First-principles data

crystal & symmetry & case & functional & remark & result \\
\hline
trigonal Au$_3$NbTe$_4$ & P$\bar{3}$m1, #164 & - & r2SCAN+rVV10 & - & maximum atomic magnetic moment μ$_{max}$ 1.28 μ_B; magnetization 0.00 T; magnitude of the spin polarisation P at the Fermi energy 0.00 %; lowest energy among non-FM spin configurations, referenced to FM -11 meV per magnetic atom \\
orthorhombic VO & Pbcm, #57 & temperature: 300, grain: 20 & DFT (r2SCAN) & without scattering by spins & largest eigenvalue of κ$_{lat}$ (r2SCAN, phonon BTE, T = 300 K) 48.62 W/mK; average LTC at 300 K excluding isotope scattering, from r2SCAN Boltzmann transport calculations 38.71 W/mK; a-axis lattice thermal conductivity at 300 K (r2SCAN, phonon BTE) 34.28 W/mK; κ$_{lat}$,b (300 K, BTE, r2SCAN) 33.16 W/mK; c-axis phonon thermal conductivity κ$_{ph}$ at T = 300 K (Boltzmann transport equation, r²SCAN meta-GGA) 48.62 W/mK \\
triclinic PdCrF$_6$ & P$\bar{1}$, #2 & - & hybrid DFT (HSE06) & - & cutoff MFP giving half of the total lattice thermal conductivity at 300 K by the BTE with the HSE06 hybrid functional 28.0 nm; fraction of the scattering of heat-carrying phonons arising from four-phonon (4ph) processes in an HSE06 Boltzmann transport calculation at 300 K 6.5 % \\
rhombohedral As$_2$Te$_3$ & - & (0001)-oriented surface & r2SCAN+rVV10 & - & ionisation energy 5.00 eV \\